First-principles data

We ran r2SCAN+rVV10 on a surface O atom (bonded to 3 Hf; 3.2 Å below the adsorbate-free surface's top heavy atom) beside intact adsorbed AlMe2(OiPr) on fluorinated (-111) surface of monoclinic HfO2 with 18.3 F atoms per nm² (at a coverage of 0.76/nm²) (remark: the surface is metastable, as it has a lower form; a bond of the surface opens) and found that its O-Hf bond length (min) is 2.03 Å and its longest O–Hf bond is 2.11 Å.